Calculated properties

Formula, Symmetry, Theory, Result
K2MgSnSe4, I-42m, r2SCAN+rVV10, E_form -1.18 eV per atom
Hf2CuAl9, P4/mmm, r2SCAN meta-GGA, density ρ 5.71 g/cm³; energy above the lowest-energy combination of other phases 74 meV atom⁻¹; cohesive energy of the solid 4.35 eV per atom; total DOS at the Fermi energy 0.42 per eV per atom
Cs4Te3Se, P2/m, r2SCAN+rVV10, bulk modulus B 16 GPa
Ca4Ta2O9, P-3c1, r2SCAN meta-GGA, bulk modulus B 128 GPa